[r2SCAN meta-GGA] TiMnFePt (Pmmm, No. 47) (remark: doubtful): total magnetic moment per atom = 1.23 Bohr magnetons per atom